Simulation summary

Calculations on Sr2Zn3In6 intermetallic in No. 189 with r²SCAN yield a color coordinate L* of 84, a CIE 1976 a* coordinate of -1, a b* coordinate in CIELAB colour space of -3 and a C* (CIELAB color) of 3.
Calculations on MnPtZnGa intermetallic in No. 119 with r²SCAN yield a color coordinate L* of 79, a CIE 1976 a* coordinate of 0.00, a b* coordinate in CIELAB colour space of -6 and a C* (CIELAB color) of 6.
Calculations on Dy3Cu4Si4 in Immm with r²SCAN yield a color coordinate L* of 74, a CIE 1976 a* coordinate of 3, a b* coordinate in CIELAB colour space of -1 and a C* (CIELAB color) of 3.
With r²SCAN, we obtain for magnesium palladium antimonide (MgPd4Sb) in No. 12 a color coordinate L* of 78, a CIE 1976 a* coordinate of 1, a b* coordinate in CIELAB colour space of 5 and a C* (CIELAB color) of 5.
With r²SCAN, we obtain for Pt2GaSn in P21/m a color coordinate L* of 78, a CIE 1976 a* coordinate of 2, a b* coordinate in CIELAB colour space of 4 and a C* (CIELAB color) of 5.
With r²SCAN, we obtain for ScTiCo4 intermetallic in No. 216 a color coordinate L* of 81, a CIE 1976 a* coordinate of 3, a b* coordinate in CIELAB colour space of 0.00 and a C* (CIELAB color) of 3.
With r²SCAN, we obtain for calcium tin nitride (Ca4Sn2N) in No. 141 a color coordinate L* of 73, a CIE 1976 a* coordinate of 0.00, a b* coordinate in CIELAB colour space of -2 and a C* (CIELAB color) of 2.
Calculations on Mg3Ir intermetallic in No. 185 with r²SCAN yield a color coordinate L* of 80, a CIE 1976 a* coordinate of -1, a b* coordinate in CIELAB colour space of 1 and a C* (CIELAB color) of 1.
With r²SCAN, we obtain for Mg2PdSn2 intermetallic in No. 12 a color coordinate L* of 80, a CIE 1976 a* coordinate of 0.00, a b* coordinate in CIELAB colour space of 0.00 and a C* (CIELAB color) of 0.00.
Calculations on Sr2Ag3Al in Cm with r²SCAN yield a color coordinate L* of 84, a CIE 1976 a* coordinate of -4, a b* coordinate in CIELAB colour space of 5 and a C* (CIELAB color) of 6.
Calculations on Ba5AgAu4 in P4/mmm with r²SCAN yield a color coordinate L* of 66, a CIE 1976 a* coordinate of -3, a b* coordinate in CIELAB colour space of 1 and a C* (CIELAB color) of 3.
Calculations on lanthanum cobalt phosphide (LaCoP) in No. 194 with r²SCAN yield a color coordinate L* of 70, a CIE 1976 a* coordinate of 3, a b* coordinate in CIELAB colour space of 4 and a C* (CIELAB color) of 5.
Calculations on La2Cu3AgSn4 in P-4m2 with r²SCAN yield a color coordinate L* of 78, a CIE 1976 a* coordinate of -1, a b* coordinate in CIELAB colour space of 2 and a C* (CIELAB color) of 2.
With r²SCAN, we obtain for PdAgZn3 in P21/m a color coordinate L* of 90, a CIE 1976 a* coordinate of -5, a b* coordinate in CIELAB colour space of 18 and a C* (CIELAB color) of 18.
With r²SCAN, we obtain for FrAuTl2 intermetallic in No. 63 a color coordinate L* of 71, a CIE 1976 a* coordinate of -2, a b* coordinate in CIELAB colour space of -1 and a C* (CIELAB color) of 2.
With r²SCAN, we obtain for HfNbMn4 intermetallic in No. 216 a color coordinate L* of 79, a CIE 1976 a* coordinate of 1, a b* coordinate in CIELAB colour space of 2 and a C* (CIELAB color) of 2.